{"compound": "Ta₂Au₃", "space_group": "#69", "method": "PET-OMAD-S (machine-learned potential)", "atomic volume [Å³ per atom]": 17}
{"compound": "Ga₃AlSb₃As", "space_group": "#8", "method": "PET-OMAD-S (machine-learned potential)", "atomic volume [Å³ per atom]": 27}
{"compound": "LuGa₃Al₂P₆", "space_group": "#156", "method": "PBEsol", "atomic volume [Å³ per atom]": 21}
{"compound": "LaIrP", "space_group": "#109", "method": "r2SCAN", "atomic volume [Å³ per atom]": 21}